Pd$_{2}$ZnIn in P4/mmm | r2SCAN | elastic modulus c$_{11}$: 156 GPa | elastic modulus c$_{12}$: 140 GPa | elastic modulus c$_{13}$: 140 GPa | elastic modulus c$_{33}$: 159 GPa | elastic modulus c$_{44}$: 67.5 GPa | elastic modulus c$_{66}$: 59.1 GPa
Mg4AgAl in I422 | r2SCAN (remark: elastically unstable) | elastic modulus c$_{11}$: 58.5 GPa | elastic modulus c$_{12}$: 62.5 GPa | elastic modulus c$_{13}$: 38.3 GPa | elastic modulus c$_{33}$: 86.1 GPa | elastic modulus c$_{44}$: 27.7 GPa | elastic modulus c$_{66}$: 20.0 GPa
Mg$_{6}$Ni$_{16}$As$_{7}$ in Fm$\bar{3}$m | r2SCAN | elastic modulus c$_{11}$: 234 GPa | elastic modulus c$_{12}$: 109 GPa | elastic modulus c$_{44}$: 59.7 GPa
Sn$_{2}$Sb$_{2}$Te$_{4}$S in P$\bar{3}$m1 | r²SCAN+rVV10 | elastic modulus c$_{11}$: 81.2 GPa | elastic modulus c$_{12}$: 21.6 GPa | elastic modulus c$_{13}$: 22.9 GPa | elastic modulus c$_{33}$: 42.4 GPa | elastic modulus c$_{44}$: 27.2 GPa | elastic modulus c$_{14}$: -12.7 GPa
Sc$_{6}$RuIr$_{5}$ in Cmmm | r2SCAN | elastic modulus c$_{44}$: 86.5 GPa | elastic modulus c$_{55}$: 86.6 GPa | elastic modulus c$_{66}$: 88.3 GPa
Ba$_{5}$AgIn$_{4}$ in P4/mmm | r2SCAN | elastic modulus c$_{11}$: 36.5 GPa | elastic modulus c$_{12}$: 18.4 GPa | elastic modulus c$_{13}$: 19.6 GPa | elastic modulus c$_{33}$: 35.9 GPa | elastic modulus c$_{44}$: 18.1 GPa | elastic modulus c$_{66}$: 23.4 GPa
Ca$_{2}$GaSn$_{4}$ in I4/mmm | r2SCAN | elastic modulus c$_{11}$: 96.9 GPa | elastic modulus c$_{12}$: 20.0 GPa | elastic modulus c$_{13}$: 28.2 GPa | elastic modulus c$_{33}$: 56.0 GPa | elastic modulus c$_{44}$: 18.9 GPa | elastic modulus c$_{66}$: 23.0 GPa
NbCoRuZn in F$\bar{4}$3m | r2SCAN | elastic modulus c$_{11}$: 279 GPa | elastic modulus c$_{12}$: 162 GPa | elastic modulus c$_{44}$: 108 GPa
Sm$_{2}$Pd$_{2}$Pb in P4/mbm | r2SCAN | elastic modulus c$_{11}$: 128 GPa | elastic modulus c$_{12}$: 63.4 GPa | elastic modulus c$_{13}$: 71.8 GPa | elastic modulus c$_{33}$: 112 GPa | elastic modulus c$_{44}$: 33.5 GPa | elastic modulus c$_{66}$: 34.1 GPa
C$_{18}$H$_{20}$Cd$_{2}$N$_{10}$O$_{12}$ in P$\bar{1}$ | r²SCAN+rVV10 | elastic modulus c$_{11}$: 56.1 GPa | elastic modulus c$_{12}$: 30.1 GPa | elastic modulus c$_{13}$: 28.4 GPa | elastic modulus c$_{22}$: 55.1 GPa | elastic modulus c$_{23}$: 22.1 GPa | elastic modulus c$_{33}$: 37.6 GPa
Pd$_{3}$PtIn$_{2}$Te$_{6}$ in P$\bar{3}$m1 | r²SCAN+rVV10 | elastic modulus c$_{11}$: 106 GPa | elastic modulus c$_{12}$: 38.2 GPa | elastic modulus c$_{13}$: 35.3 GPa | elastic modulus c$_{33}$: 57.4 GPa | elastic modulus c$_{44}$: 25.1 GPa | elastic modulus c$_{14}$: 14.6 GPa
CsLiPuCl$_{6}$ in P$\bar{3}$1c | r²SCAN+rVV10 | elastic modulus c$_{11}$: 25.0 GPa | elastic modulus c$_{12}$: 11.6 GPa | elastic modulus c$_{13}$: 11.4 GPa | elastic modulus c$_{33}$: 18.3 GPa | elastic modulus c$_{44}$: 7.1 GPa | elastic modulus c$_{15}$: 3.8 GPa
SrNi$_{2}$Ga$_{2}$ in Fddd | r2SCAN | elastic modulus c$_{11}$: 82.1 GPa | elastic modulus c$_{12}$: 43.6 GPa | elastic modulus c$_{13}$: 64.7 GPa | elastic modulus c$_{22}$: 132 GPa | elastic modulus c$_{23}$: 79.7 GPa | elastic modulus c$_{33}$: 117 GPa
AgNb$_{2}$F$_{12}$ in P$\bar{1}$ | r²SCAN+rVV10 | elastic modulus c$_{44}$: 11.6 GPa | elastic modulus c$_{55}$: 17.1 GPa | elastic modulus c$_{66}$: 5.0 GPa | elastic modulus c$_{14}$: -2.6 GPa | elastic modulus c$_{15}$: -3.3 GPa | elastic modulus c$_{16}$: 0.6 GPa
Zr$_{2}$W$_{2}$C$_{3}$ in C2/m | r2SCAN | elastic modulus c$_{44}$: 135 GPa | elastic modulus c$_{55}$: 100 GPa | elastic modulus c$_{66}$: 184 GPa | elastic modulus c$_{15}$: 39.8 GPa | elastic modulus c$_{25}$: -11.0 GPa | elastic modulus c$_{35}$: 67.1 GPa
TbNiAl4 in Cmcm | r2SCAN | elastic modulus c$_{11}$: 192 GPa | elastic modulus c$_{12}$: 44.9 GPa | elastic modulus c$_{13}$: 77.8 GPa | elastic modulus c$_{22}$: 199 GPa | elastic modulus c$_{23}$: 57.3 GPa | elastic modulus c$_{33}$: 155 GPa
BiCu3S4 in I-42m | r2SCAN | elastic modulus c$_{11}$: 94.8 GPa | elastic modulus c$_{12}$: 65.5 GPa | elastic modulus c$_{13}$: 65.3 GPa | elastic modulus c$_{33}$: 90.5 GPa | elastic modulus c$_{44}$: 24.6 GPa | elastic modulus c$_{66}$: 22.2 GPa
iridium monosilicide in P2$_{1}$/c | r2SCAN | elastic modulus c$_{46}$: 42.1 GPa
Ba$_{4}$ZrTi$_{3}$O$_{12}$ in R$\bar{3}$m | r2SCAN | elastic modulus c$_{11}$: 237 GPa | elastic modulus c$_{12}$: 82.2 GPa | elastic modulus c$_{13}$: 79.8 GPa | elastic modulus c$_{33}$: 287 GPa | elastic modulus c$_{44}$: 37.9 GPa | elastic modulus c$_{14}$: -1.6 GPa
CaGaAs in Cmcm | r2SCAN | elastic modulus c$_{44}$: 44.9 GPa | elastic modulus c$_{55}$: 42.4 GPa | elastic modulus c$_{66}$: 38.9 GPa
MnSO$_{3}$·3H$_{2}$O in P2$_{1}$2$_{1}$2$_{1}$ | r²SCAN+U+rVV10 | elastic modulus c$_{11}$: 104 GPa | elastic modulus c$_{12}$: 25.7 GPa | elastic modulus c$_{13}$: 34.8 GPa | elastic modulus c$_{22}$: 73.3 GPa | elastic modulus c$_{23}$: 33.5 GPa | elastic modulus c$_{33}$: 70.7 GPa
Cs2GeP2 in Ibam | r²SCAN+rVV10 | elastic modulus c$_{44}$: -0.1 GPa | elastic modulus c$_{55}$: 12.2 GPa | elastic modulus c$_{66}$: 2.9 GPa
indium niobate in Pnc2 | r2SCAN | elastic modulus c$_{11}$: 282 GPa | elastic modulus c$_{12}$: 150 GPa | elastic modulus c$_{13}$: 95.4 GPa | elastic modulus c$_{22}$: 260 GPa | elastic modulus c$_{23}$: 135 GPa | elastic modulus c$_{33}$: 213 GPa
Ca$_{2}$Pd$_{3}$CuAs$_{4}$ in P$\bar{4}$m2 | r2SCAN | elastic modulus c$_{11}$: 123 GPa | elastic modulus c$_{12}$: 69.9 GPa | elastic modulus c$_{13}$: 91.7 GPa | elastic modulus c$_{33}$: 142 GPa | elastic modulus c$_{44}$: 24.0 GPa | elastic modulus c$_{66}$: 20.8 GPa